Computed values

formula	symmetry	method	result
CoF6Mg2	P-31c	PBE+U	lattice constant a 5.139 Å; lattice constant c 8.928 Å
O6Pb2SnTi	P4/mmm	LDA	lowest optical phonon at the zone centre (negative if imaginary) -182.3 cm⁻¹